We ran HISS on monoclinic Zr$_{2}$CuPdAl$_{2}$ [#12] and found that its net spin moment is 0.4 μ_B/atom. When tetragonal La$_{2}$Mn$_{2}$O$_{3}$S$_{2}$ [#139] (in the La$_{2}$Fe$_{2}$O$_{3}$S$_{2}$ lattice) is calculated with HSE06, the net spin moment is 1.1 μ_B/atom. When tetragonal Cu$_{2}$FeSiS$_{4}$ [#121] is calculated with HISS (remark: not the ground state), the net spin moment is 0.5 μ_B/atom. We ran r2SCAN on tetragonal CoNi$_{5}$ [#123] and found that its net spin moment is 0.9 μ_B/atom. When monoclinic Ni$_{2}$AuZn [#12] is calculated with r2SCAN, the net spin moment is 0.2 μ_B/atom. We ran LDA on rhombohedral CoZnSn$_{2}$O$_{6}$ [#146] and found that its net spin moment is 0.3 μ_B/atom. When cubic Laves phase YNi$_{2}$ (in the CmNi2 lattice) is calculated with TM, the net spin moment is 0.0 μ_B/atom. We ran r2SCAN+D3(BJ) on trigonal V$_{3}$MoS$_{5}$Se$_{3}$ [#156] and found that its net spin moment is 0.2 μ_B/atom. When MnCu [P4/mmm] (on the lattice of MnPd) is calculated with MS-PBEl, the net spin moment is 0.0 μ_B/atom. We ran PBEsol+U on Cs2NiF5 [P4/mmm] (-3.6% uniaxial strain along [001], other dimensions held) and found that its net spin moment is 0.0 μ_B/atom. When hexagonal MnO (manganese(II) oxide) [#186] (in the CdO lattice) is calculated with LDA, the net spin moment is 2.5 μ_B/atom. When tetragonal SRO [#140] is calculated with r2SCAN, the net spin moment is 0.4 μ_B/atom. In the lab, SrRuO3 (orthorhombic) shows a saturation moment per atom of 0.28 μB (low temperature).